Computed values

With PBE, we obtain for Zr4CuHg (P4/mmm) a volume of 21 Å³ per atom. With PBEsol, we obtain for rock-salt SrTe (Fm-3m) a volume of 36 Å³ per atom.